Simulation summary

Within PET-OMAD-S (machine-learned potential), the (100) facet of PtTi2ScN (I4/mcm) (8.5 Å slab) is found to have a surface energy of 1.94 J/m2.
Within DFT-r2SCAN, the (110) facet of Pd3Ta2 (I4/mmm) (6.0 Å slab) is found to have a work function of 4.42 eV.
A neutral Pt vacancy (next to 4 Fe, 4 Ni and 4 Pt) in Fe2CoPt3Ni2 (Pmmm) (32-atom cell) was studied in DFT-r2SCAN, where its mean outward shift of the defect site's first shell of neighbours equals -0.034 Å and its largest shift of a host atom equals 0.072 Å.
Within DFT-HSE06, the (110) facet of TlHg (Pm-3m) (13.3 Å slab) (remark: doubtful: it includes the strain energy of another functional's geometry) is found to have a surface energy of 0.21 J/m2.
Within DD-RSH-CAM, Au substituting for Cu in MgCu2SiSe4 (Pmn21) (1 in 8) is found to have a calculated widest gap near the Fermi level of 2.681 eV and a calculated gap between filled and empty levels of 2.681 eV.
Ga4In3PAs6 (Cm) was studied in DFT-PBEsol, where its bulk modulus equals 63 GPa.
AuNi (P4/nmm) was studied in PBEsol+SOC (remark: doubtful: the k-mesh, or the interpolation on it, may be too coarse), where its magnetic moment equals 0.21 μB/atom.
Within r2SCAN+rVV10, an isolated sheet of ReTa2S5Se (Cm) (1L) is found to have a density of states within about 0.2 eV of the Fermi level of 0.405 states/eV per atom.
The point defect Zn_As (q = 0) (4-fold site) in ZnPd4Ba2As3 (P-4m2) (30-atom cell, chemical potentials of the pure elements) was studied in DFT-HSE06 (remark: doubtful: it includes the strain energy of another functional's geometry), where its formation energy equals 1.03 eV.
Within DFT-PBEsol, WNbTa2C2 (P3m1) is found to have a volume of 13.3 Å³/atom.
Within DFT-r2SCAN, ZnRhSr2 (R3m) is found to have a formation energy of -0.38 eV/atom.
Within r2SCAN+D3(BJ)-ATM, the point defect Ge_C in Ti4C2PSe (P-6m2) (substitution level 1/8) is found to have a density of states within about 0.4 eV of the Fermi level of 0.414 states/eV per atom.